DFT-r2SCAN gives Cu<sub>4</sub>ZrS<sub>4</sub> (I-42m) a shear modulus G of 28 GPa and a modulus of elasticity of 74 GPa. r2SCAN+rVV10 predicts that KPt<sub>2</sub>Se<sub>3</sub> (R-3m) has a shear modulus G of 17 GPa and a modulus of elasticity of 45 GPa. DFT-r2SCAN predicts that In<sub>2</sub>GeTe (I-42d) has a shear modulus G of 21 GPa and a modulus of elasticity of 54 GPa. DFT-r2SCAN gives BaS<sub>3</sub> (P-42<sub>1</sub>m) a shear modulus G of 23 GPa and a modulus of elasticity of 58 GPa. r2SCAN+rVV10 gives NbNiAs (Pnma) a shear modulus G of 82 GPa and a modulus of elasticity of 217 GPa. DFT-r2SCAN gives TiPt5Si (P4/mmm) a shear modulus G of 104 GPa and a modulus of elasticity of 273 GPa. DFT-r2SCAN predicts that Sc<sub>2</sub>Mg<sub>3</sub>Hg<sub>3</sub> (P6<sub>3</sub>/mcm) has a shear modulus G of 27 GPa and a modulus of elasticity of 69 GPa. DFT-r2SCAN gives Hf<sub>4</sub>ZrN<sub>6</sub> (Cmcm) a shear modulus G of 127 GPa and a modulus of elasticity of 325 GPa.